DFT results

r2SCAN with half a core hole predicts that the mean spectrum of 32 random O atoms in amorphous InGaZnO4 quenched at 3 K/ps (defects: none, broadening: 1 eV, energy calibration: ZnO peak (expt.)) (remark: such values missed their lab check; a learned potential made the glass) has an onset energy of the oxygen K-edge NEXAFS spectrum at the 0.25 Mb level of 532.05 eV, a centre of gravity of the oxygen K-edge X-ray absorption spectrum over 528–548 eV of 538.83 eV and an energy of the sole O K-edge XANES peak of 538.5 eV.